r²SCAN gives BaCa2GeF2 in P-3m1 a formation energy ΔEcp relative to the most competing phases of 86 meV per atom.
r²SCAN gives PdTe in Fm-3m a formation energy ΔEcp relative to the most competing phases of 87 meV per atom and a total DOS at the Fermi energy of 0.56 per eV per atom.
r2SCAN+rVV10 gives RbSCN in Cm a formation energy ΔEcp relative to the most competing phases of 48 meV per atom.
r2SCAN+rVV10 predicts that Nb2K3Cl15 in C2 has a formation energy ΔEcp relative to the most competing phases of 30 meV per atom.
r2SCAN+rVV10 gives Rb2Tl3InCr6O24 in C2/m a formation energy ΔEcp relative to the most competing phases of 6 meV per atom.
r2SCAN+rVV10 gives ordered GeI0.5Cl1.5 in Cm a formation energy ΔEcp relative to the most competing phases of 44 meV per atom.
r²SCAN gives MgZnNBr in I212121 a formation energy ΔEcp relative to the most competing phases of 54 meV per atom.
r2SCAN+rVV10 predicts that InMgN in P4/nmm has a formation energy ΔEcp relative to the most competing phases of 41 meV per atom and a total DOS at the Fermi energy of 0.12 per eV per atom.